Within ωB97M-V//r2SCAN+rVV10 with a CCSD(T) cluster correction, the etch step (*Si)3SiH + HF(g) → (*Si)2SiHF + *SiH (HF breaking the Si-Si back bond) on Si(111) terminated with one H per outermost Si atom (cell area 1.15 nm²) (remark: not checked against measurements) is found to have an initial-state adsorption energy E$_{ads}$ (negative values indicate binding) of -0.10 eV and a reaction energy ΔE$_{r}$ from the isolated reactants to the product of -0.20 eV. The reaction O-GaMe2* + H2O → O-GaMe(OH)* + CH4 (co-reactant's ligand exchange; following O-H* + GaMe3 → O-GaMe2* + CH4; the grafted Ga is bonded to one O and one OH of the surface) on hydroxylated (101) surface of α-cristobalite SiO$_{2}$, 4.9 OH nm⁻², all single silanols (surface supercell of 1.63 nm²) was studied in ωB97M-V//r2SCAN+rVV10 with a CCSD(T) cluster correction (remark: not checked against measurements), where its binding energy before reaction (negative if bound) equals -0.84 eV, its overall reaction energy, from separated reactants to separated products equals -0.53 eV, its E$_{rxn}$ with the gaseous product still adsorbed, relative to the separated reactants equals -0.70 eV and its desorption energy E$_{des}$ (gaseous product) equals 0.17 eV.